Calculated properties

LAK on r2SCAN geometries predicts that an O atom (bonded to 1 Ga and 2 Zn; 2.71 Å from the defect) at an O vacancy holding one H (charge +1; as H on metal; the missing O was bonded to 1 Ga and 3 Zn; nearest metals Ga at 1.7 Å, Zn at 2.2 Å, Zn at 2.3 Å, Zn at 2.6 Å and Zn at 3.4 Å) in amorphous Ga-Zn oxide (Ga:Zn = 1:2) (remark: such values missed their lab check; a learned potential made the glass) has a quadrupole coupling C_Q of ¹⁷O of 3.89 MHz.
B3LYP-D4/C-PCM gives TS1 for Si–O cleavage by HF in the SiO₂ cluster model SiF₃-OSi(OH)₃ in aqueous solution (2 further explicit waters, etchant at 1 mol/L, associative path; at this point: Si-F forms and H transfer) a Si-O distance (bond to the leaving group) of 1.597 Å, a magnitude of the imaginary frequency of 211 cm-1, a Si-F distance (forming bond) of 2.269 Å and an angle between the forming bond and the bond to the leaving group of 84 degrees.
ωB97X-D3(BJ) gives gaseous MoCl(NCMe)2⁺ (quintet, rearranged, cation of: bis(acetonitrile)chloromolybdenum) a Hirshfeld charge on the Mo atom of 0.63 e, a Hirshfeld charge on the Cl atom of -0.23 e, a Hirshfeld spin population on the Mo atom of 3.50 and a Hirshfeld spin population on the Cl atom of 0.16.
BEEF-vdW on rescaled rev-vdW-DF2 geometries predicts that Rh_Mo in the outermost atomic layer of Mo(100) (remark: the same calculation in rev-vdW-DF2 missed its lab check on pure metals) has a substitution energy (Rh taken from solid Rh, Mo returned to solid Mo) of -1.18 eV and a segregation energy (from the like site 4.6 Å deep, negative if this site is favored) of -1.54 eV.
HSE06 on r2SCAN geometries predicts that a Ga atom (bonded to 4 O; 3.71 Å from the defect) at interstitial H (charge -1; as H on metal; nearest metals Ga at 1.6 Å, Zn at 1.8 Å, Ga at 2.9 Å, Ga at 3.2 Å and Zn at 3.2 Å) in amorphous oxide of Ga and Zn in the atomic ratio 2:1 (remark: such values missed their lab check; a learned potential made the glass; usually not the lowest form at this charge) has a quadrupole coupling C_Q of ⁷¹Ga of 11.7 MHz.
HSE06 on r2SCAN geometries gives an O atom (bonded to 1 Ga and 2 Zn; 3.40 Å from the defect) at interstitial H (charge -1; as H on metal; nearest metals Zn at 1.6 Å, Ga at 1.8 Å, Zn at 2.9 Å, Ga at 3.0 Å and Ga at 3.3 Å) in amorphous oxide with a metal composition of In:Ga:Zn = 1:1:2 (remark: such values missed their lab check; a learned potential made the glass; usually not the lowest form at this charge; includes a lasting rearrangement of the glass) a quadrupole coupling C_Q of ¹⁷O of -4.84 MHz.
HSE gives a Ge-on-Al substitution next to an O-on-N substitution in 2H-aluminium nitride (charge +1, spin 1/2, about Cs symmetry, nucleus: Al with 4 N at 1.87 to 1.90 Å, 6.31 Å from the atom with the most spin, mean of 2 alike) (remark: this charge is never the stable one; rough, as it's sensitive to the k-mesh; the isotropic part lacks core polarization) an isotropic ²⁷Al hyperfine coupling a of 6.13 MHz and an axial ²⁷Al hyperfine coupling b (A∥ = a + 2b) of -0.14 MHz.
LAK ΔSCF on r2SCAN geometries predicts that a Zn atom (neighbours O at 1.92, 1.98, 2.08 and 2.11 Å; nearest metal Zn at 2.87 Å) in amorphous oxide with a metal composition of In:Ga:Zn = 2:3:1 (undefected host, quenched structure no. 8) (remark: not checked against measurements; a learned potential made the glass) has a core-level Zn 2p binding-energy shift (relative to its element's mean in the defect-free film) of 0.16 eV.
rev-vdW-DF2//r2SCAN+rVV10 predicts that the etch step PF3(g) → F (on 3 Sr and 1 Ti) + PF2 (on 1 O and 2 Sr), with the surface's Ti-O, Sr-O and Sr-O parted (PF3 breaking its P-F bond) on SrTiO₃(001) (tetragonal phase, SrO termination, no adsorbates) (in-plane supercell area: 1.21 nm2) (remark: not checked against measurements) has a reaction energy (from the separated reactants to the product) of -2.87 eV.
a collision-limit estimate on r2SCAN-D4//PBE0-D3(BJ) predicts that the gas-phase reaction Ir(C5Me5)(CO)2 → Ir(CO)2 + C5Me5 (remark: not checked against measurements; spin-orbit coupling is treated only roughly) has a log10 of an upper bound on the high-pressure rate constant in s⁻¹ (200 °C) of -22.3, a log10 of an upper bound on the high-pressure rate constant in s⁻¹ (300 °C) of -15.1 and a log10 of an upper bound on the high-pressure rate constant in s⁻¹ (400 °C) of -10.0.
rev-vdW-DF2 predicts that the band of the Rh-O stretch of O bonded to Mo and Rh (2 modes per cell) at the reacting site before the step MoO2Cl* → MoO2* + Cl* (earlier: MoO2Cl2 dissociates at its bond to Cl) on pristine Rh(111) slab (slab model with a cell area of 1.0 nm²) (remark: such values missed their lab check in r2SCAN+rVV10) has a harmonic wavenumber (intensity-weighted mean) of 352 cm-1.
PW6B95-D3(BJ)//ωB97X-D3(BJ) gives the addition reaction OsO₄ + H₂S → OsO₃(OH)(SH) in the gas phase (remark: not checked against measurements) an activation enthalpy at 298 K (from separated reactants, singlet path) of 111.9 kJ/mol.
LAK on r2SCAN geometries gives a Ga atom (bonded to 4 O; 2.80 Å from the defect) at interstitial H (charge +1; as a hydroxyl; nearest metals Zn at 2.4 Å, Zn at 2.5 Å, Zn at 2.6 Å, Zn at 2.6 Å and Ga at 2.8 Å) in amorphous oxide of Ga and Zn in the atomic ratio 1:5 (remark: such values missed their lab check; a learned potential made the glass) a quadrupole coupling C_Q of ⁷¹Ga of -14.5 MHz.
r²SCAN predicts that an O vacancy in amorphous In-Si-Zn oxide (In:Si:Zn = 3:1:2) (mean over sites) (remark: a learned potential made the glass; not checked against measurements) has a lowest single-hop barrier (charge +2, the vacancy moves) of 0.71 eV.
r2SCAN on r2SCAN+rVV10 geometries gives a C atom (bonded to 2 H and C, and to Hf of the surface) of intact adsorbed C2H4 on F-terminated monoclinic HfO₂(001) (7.6 bridging F/nm²) (surface coverage 0.95 nm⁻²) (remark: one of several forms of this termination; the surface is metastable, as it has a lower form) a Bader charge of C (ground state) of -0.05 e, a Bader charge of C (with the core hole, counting its charge) of -1.28 e and an adsorbate's gain of Bader electrons with the core hole (which overstates the charge transfer) of 0.15.
ωB97M-V/SMD//B3LYP-D4 predicts that the aqueous-phase reaction of F⁻ with the titanium silicate model cluster SiF₃–OTi(OH)₃ that breaks the Si–O bond (associative attack at 1 molar etchant, with 3 more water molecules included explicitly) (remark: this method missed its lab check; includes the metal's uptake of water; the metal may hold too few waters; forms with a further bridge, which can be much lower, were left out) has an electronic energy of the third intermediate relative to the separated reactants (adduct) of -118.4 kJ/mol, an electronic energy of the fourth transition state relative to the separated reactants (Si-O breaks) of -78.8 kJ/mol and an electronic energy of the product complex relative to the separated reactants of -97.2 kJ/mol.
rev-vdW-DF2 predicts that CH₃CHO adsorbed on the Ir (100) facet (remark: this method missed its lab check on binding energies; some starts fell apart, so it may be short-lived) has a harmonic free energy of adsorption at 10 Pa (200 °C) of 0.16 eV, a harmonic free energy of adsorption at 10 Pa (300 °C) of 0.42 eV and a harmonic free energy of adsorption at 10 Pa (400 °C) of 0.69 eV.
HSE06-D3(BJ)//r2SCAN+rVV10 predicts that the reaction Sr* + 2 F* + en(g) → Sr vacancy + SrF2(en)(g) (en = ethylenediamine) at a top Sr atom (originally bonded to 7 F) on SrF₂(111) slab (in-plane supercell area: 1.29 nm2) (remark: not checked against measurements) has an overall reaction energy per atom removed of 5.23 eV.
r2SCAN+rVV10 gives the reaction Ge-Ge + NH3 → Ge-NH2 + H-Ge of one molecule with one Ge-Ge bond in GeSe in non-crystalline form (selected typical bond: 2.47 Å, target Ge coordination: 2 Se and 2 Ge, leaving Ge coordination: 2 Se and 2 Ge, angles to the bond at the leaving atom: 91°, 102°, 151°) (remark: barely checked against measurements; a learned potential made the glass; probably about 0.2 eV too low, to judge by coupled cluster on molecules) a transition-state energy (relative to the free gas and the empty glass) of 2.11 eV and an activation barrier (from the molecule's lowest state beside the bond) of 2.17 eV.
r²SCAN predicts that a Ga atom (bonded to 4 O; to 5 O without the defect; 3.47 Å from the defect) at an O vacancy (charge +2; the missing O was bonded to 3 Ga; nearest metals Ga at 1.9 Å, Ga at 1.9 Å, Ga at 2.0 Å, Ga at 3.1 Å and Ga at 3.2 Å) in am-Ga₂O₃ (remark: such values missed their lab check; a learned potential made the glass) has a quadrupole coupling C_Q of ⁷¹Ga of 26.6 MHz and a field-gradient asymmetry η of 0.09.
LAK on r2SCAN geometries predicts that a Zn atom (bonded to 4 O; 3.49 Å from the defect) at interstitial H (charge -1; as H on metal; nearest metals Zn at 1.7 Å, Zn at 1.7 Å, Zn at 2.6 Å, Zn at 2.7 Å and Zn at 2.9 Å) in amorphous In-Zn oxide (In:Zn = 1:2) (remark: such values missed their lab check; a learned potential made the glass; usually not the lowest form at this charge; includes a lasting rearrangement of the glass) has a quadrupole coupling C_Q of ⁶⁷Zn of 21.7 MHz.
r²SCAN predicts that a vacancy of Ge in alpha-quartz GeO2 (P3121) (net spin 1 μB at charge -1 and 0 μB at charge -2, in a metastable form at charge -1) (remark: one charge is never the lowest (negative U); this method missed its lab check) has a transition level above valence band (-1/-2) of 2.39 eV and a transition level below conduction band (-1/-2) of 1.83 eV.
HSE gives interstitial H in zinc-blende ZnS (F-43m) (with the pure elements as reservoirs) (remark: not checked against measurements) a formation energy with Fermi level in mid gap of 1.43 eV, a most stable charge with Fermi level in mid gap of 1 e, a formation energy with Fermi level at valence band top (charge +1) of -0.26 eV and a formation energy with Fermi level at valence band top (charge -1) of 4.15 eV.
DD-PBE0 on HSE06 geometries predicts that a Sr-on-Ga substitution in wurtzite gallium mononitride (charge 0, spin 1/2, about Cs symmetry, nucleus: Ga with 4 N at 1.94 to 2.00 Å, 4.94 Å from the atom with the most spin) has a quadrupole coupling eQVzz/h of ⁶⁹Ga of 9.99 MHz and a net spin on the atom (in its Voronoi cell) of 0.000 electrons.
DD-PBE0 on HSE06 geometries predicts that Pd on Si's site in beta-Si3N4 (P63/m) (charge +1, spin 1/2, about Cs symmetry, nucleus: Si with 4 N at 1.71 to 1.75 Å, 3.13 Å from the atom with the most spin) (remark: the isotropic part lacks core polarization) has an isotropic ²⁹Si hyperfine coupling a of -5.53 MHz and an axial ²⁹Si hyperfine coupling b (A∥ = a + 2b) of -1.42 MHz.
RPBE//rev-vdW-DF2 predicts that the reaction Cu(P(CH3)3)(acac)* → Cu(CH3C(O)CHC(CH2)O)(P(CH3)3)* + H* on Al-terminated θ-CuAl2(001) precovered with 16.4 H per nm² (1.83 nm² cell, acac: acetylacetonate) (remark: the surface itself rearranges; a bond is so stretched that an adsorbate may be little more than its pieces; the layer rearranges into a higher form than its reference, and a lower one may exist; an adsorbed state may be short-lived; it may split as it lands; may include a further rebuilding of the surface; a lower path, on which other bonds change too, may exist; the reactant is unbound in this method, so this means little) has an activation barrier from the adsorbed reactant of 2.04 eV.
r²SCAN predicts that the recoil ejection of Cl from the surface of (111)-oriented Si slab with one Si-H bond per top atom, to which 3.5 HCl per nm² is then added (momentum imparted along the outward normal to the topmost atom, Cl, held to the surface by 1 Cl-Si bond, 1.15 nm² surface cell at 0 K) has a length of its Cl-Si bond to the surface (before the kick) of 2.04 Å and a Bader charge of the kicked Cl (before the kick) of -0.73 e.
r²SCAN predicts that a Mo-on-Al substitution in vanadium aluminium carbide (V₂AlC) (P6₃/mmc) (remark: not checked against measurements) has a solution energy (against bulk Mo and bulk Al) of 1.11 eV.
HISS predicts that a Bi-on-Al substitution in α-aluminum(III) oxide (total magnetic moment 0 μB for q = +2 and 1 μB for q = +1) has a mass-weighted displacement ΔQ between the charge states (+2/+1) of 2.63 amu^½ Å and a largest displacement of an atom between the charge states (+2/+1) of 0.16 Å.
r2SCAN+rVV10 predicts that the added Ni atom (originally bonded to 3 Ni) carrying 3 CO on Ni(111) with a single adatom (in-plane supercell area: 1.30 nm2) (remark: a ligand lies nearer to the terrace than to the adatom; a state may be metastable) has a Bader charge of the Ni atom of 0.71 e, a total Bader charge of the ligands of -1.71 e, an outward displacement of the Ni atom of 0.14 Å, a length of the Ni atom's shortest bond to the surface of 2.32 Å and a number of the Ni atom's remaining bonds to the surface of 3.
ωB97M-V/SMD//B3LYP-D4 predicts that the aqueous cleavage of the Ge-H bond of Ge(GeH3)3-H (a cluster model of germanium) by water (helped by H3PO4) (3 further explicit waters, etchant at 1 mol/L, direct path with no adduct) (remark: this method missed its lab check; ωB97M-V's barriers for Ge and SiGe are far above those from measured etch rates) has a gas-phase electronic part of the Gibbs energy barrier at 25 °C of 107.3 kJ/mol, a continuum solvation part of the Gibbs energy barrier at 25 °C of -6.2 kJ/mol, a zero-point part of the Gibbs energy barrier at 25 °C of -2.1 kJ/mol, a thermal enthalpy part of the Gibbs energy barrier at 25 °C of 0.8 kJ/mol and an entropic (-TΔS) part of the Gibbs energy barrier at 25 °C of 57.0 kJ/mol.
HSE predicts that a Sn-on-In substitution next to an O self-interstitial in c-diindium trioxide (most stable configuration of each charge state) (remark: the pair may not be bound; the supercell may bias an open shell's anisotropy; not checked against measurements) has a change in formation energy at a hydrostatic volume change of -1.5% (charge +2, Fermi level at the valence band top) of 156 meV, a change in formation energy at a hydrostatic volume change of +1.5% (charge +2, Fermi level at the valence band top) of -153 meV, a change in formation energy at -2% biaxial strain in the (001) plane in the most favourable orientation (charge +2, Fermi level at the valence band top) of 204 meV, a change in formation energy at +2% biaxial strain in the (001) plane in the most favourable orientation (charge +2, Fermi level at the valence band top) of -204 meV, a change in formation energy at -1% strain under uniaxial stress along [110] in the most favourable orientation (charge +2, Fermi level at the valence band top) of -3 meV and a change in formation energy at +1% strain under uniaxial stress along [110] in the most favourable orientation (charge +2, Fermi level at the valence band top) of -95 meV.